{"formula": "one HF molecule on free-standing monolayer h-BN with a six-atom hole (one ring) whose 6 rim atoms each carry one H", "xc": "rev-vdW-DF2 on r2SCAN+rVV10 geometries", "remark": "r2SCAN+rVV10 missed its lab check on the few such cases measured", "physisorption energy E_phys (negative if exothermic) [eV]": -0.280}
{"formula": "AlCl3 over hydroxylated h-La2O3(0001) (hexagonal, 10.0 OH per nm²)", "case": "intact molecule, surface coverage 0.83 nm^-2", "xc": "RPBE-D3//r2SCAN+rVV10", "remark": "not checked against measurements; partly dissociated, with a bond stretched by over 18%; one of several forms of this termination; the surface is metastable, as it has a lower form; a bond of the surface opens", "adsorption energy E_ads, with ½ E(Al2Cl6) as the adsorbate reference [eV]": -2.77}
{"formula": "H-covered GaN(000-1)", "case": "reaction GaCH3(g) → GaCH3* (adsorption of a growth species), H on three top atoms in four, 1.05 nm² cell", "xc": "rev-vdW-DF2//r2SCAN+rVV10", "remark": "not checked against measurements", "E_ad (< 0 for a bound adsorbate) [eV]": -1.12}
{"formula": "silicon atom adsorbed on the (111) surface of molybdenum", "case": "1.9 Si atoms per nm², energetically preferred site", "xc": "r2SCAN+rVV10 on rescaled rev-vdW-DF2 geometries", "remark": "the same calculation in rev-vdW-DF2 missed its lab check on pure metals", "adsorption energy (Si taken from solid Si, negative if exothermic) [eV]": -1.82}
{"formula": "AlMe2Cl adsorbed on β-Si3N4(0001) with 6.0 OH and 6.0 NH per nm²", "case": "intact molecule, surface coverage 0.67 nm^-2", "xc": "HSE06-D3//r2SCAN+rVV10", "remark": "not checked against measurements; the surface is metastable, as it has a lower form; a bond of the surface opens", "adsorption energy relative to ½ [AlMe2Cl]2 [eV]": -0.94}
{"formula": "clean AlN(0001)-2×2 with Al adatoms", "case": "reaction AlCH3(g) → AlCH3* (adsorption of a growth species), 1.00 nm² cell", "xc": "rev-vdW-DF2//r2SCAN+rVV10", "remark": "not checked against measurements", "E_ad (< 0 for a bound adsorbate) [eV]": -2.75}
{"formula": "AlMe3 adsorbed on hydroxylated MgO(111), with 13.1 bridging OH per nm²", "case": "intact molecule, surface coverage 1.09 nm^-2", "xc": "r2SCAN+rVV10", "remark": "not checked against measurements", "adsorption energy referenced to half a gas-phase Al2Me6 dimer [eV]": -1.13}
{"formula": "trimethylaluminum (TMA) adsorbed on clean Cu(100)", "case": "intact molecule, surface coverage 0.99 nm^-2", "xc": "vdW-DF2", "remark": "the same calculation in r2SCAN+rVV10 missed its lab check", "adsorption energy referenced to half a gas-phase Al2Me6 dimer [eV]": -0.25}
{"formula": "isolated O2 molecule on defect-free, free-standing hexagonal bilayer SiO2", "xc": "rev-vdW-DF2 on r2SCAN+rVV10 geometries", "remark": "r2SCAN+rVV10 missed its lab check on the few such cases measured", "physisorption energy E_phys (negative if exothermic) [eV]": -0.107, "energy in the potential well inside the pore with respect to the isolated gas species [eV]": -0.078}
{"formula": "single Cl2 molecule on freestanding graphene with a pore formed by removing one six-carbon ring and capping each of the 6 edge atoms with one H", "xc": "RPBE-D3(0) on r2SCAN+rVV10 geometries", "remark": "r2SCAN+rVV10 missed its lab check on the few such cases measured; the molecule can also react with the sheet", "physisorption energy E_phys (negative if exothermic) [eV]": -0.310}
{"formula": "AlCl3 adsorbed on chlorinated α-Al2O3(0001), with 5.1 terminal Cl and 5.1 bridging OH per nm²", "case": "intact molecule, surface coverage 0.73 nm^-2", "xc": "ωB97M-V//r2SCAN+rVV10", "remark": "not checked against measurements", "adsorption energy E_ads, with ½ E(Al2Cl6) as the adsorbate reference [eV]": -0.09}
{"formula": "adsorbate-free GaAs(001) with the c(4×4)α structure", "case": "reaction As2(g) → As2* (adsorption of a growth species), surface cell area 1.28 nm²", "xc": "rev-vdW-DF2//r2SCAN+rVV10", "remark": "not checked against measurements", "E_ad (< 0 for a bound adsorbate) [eV]": -1.14}
{"formula": "hydrogen atom adsorbed on the (100) surface of iridium", "case": "1.7 H atoms per nm², energetically preferred site", "xc": "r2SCAN+rVV10 on rescaled rev-vdW-DF2 geometries", "remark": "the same calculation in rev-vdW-DF2 missed its lab check on pure metals; the real surface reconstructs, unlike this one; not fully relaxed", "energy change per hydrogen atom adsorbed from H2 gas (negative if energy is released) [eV]": -0.78}
{"formula": "AlMe2Cl/Si(111):F with one F on every top Si atom", "case": "intact molecule, surface coverage 0.87 nm^-2", "xc": "r2SCAN+rVV10", "remark": "not checked against measurements; an idealized termination; at best metastable, as a reacted form is lower in r2SCAN+rVV10", "adsorption energy relative to ½ [AlMe2Cl]2 [eV]": 0.23}
{"formula": "atomic C on the Ru(0001) surface", "case": "1.7 C atoms/nm², most stable site", "xc": "rev-vdW-DF2", "remark": "this method missed its lab check on pure metals", "C adatom binding energy (gas reference: CH4 − 2 H2, exothermic negative) [eV]": 1.13}
{"formula": "AlMe3 adsorbed on fluorinated monoclinic HfO2(001), with 7.6 bridging F per nm²", "case": "intact molecule, surface coverage 0.95 nm^-2", "xc": "ωB97M-V//r2SCAN+rVV10", "remark": "not checked against measurements; one of several forms of this termination; the surface is metastable, as it has a lower form", "adsorption energy referenced to half a gas-phase Al2Me6 dimer [eV]": -1.30}